- Bi4O7 (bismuth oxide) (space group P-1, no. 2), (1 -1 0) surface: DFT (r2SCAN) surface energy 0.58 J/m2
- Cs2SeS (space group P21/c), (102) surface: DFT (r2SCAN) surface energy 0.16 J/m2